Simulation summary

EuZn11 [I41/amd]
functional: PBEsol
bulk modulus: 88 GPa

PdIn6 [P4/mmm], neutral In vacancy (site 2 of 3), 28-atom cell
functional: r2SCAN
mean outward shift of the defect site's first shell of neighbours: -0.112 Å
largest shift of a host atom: 0.254 Å

CrCo2In [Fm-3m]
functional: PBEsol
density of states within about 0.4 eV of the Fermi level: 1.166 states/eV per atom
spin polarisation near the Fermi level: 65.31 %
largest spin moment on one atom: 1.726 μB

zirconium chromium boride ZrCrB [P4/nmm, #129], neutral Zr-site vacancy, 24-atom cell
functional: PBEsol
remark: doubtful
net spin moment of the cell: 0.641 μB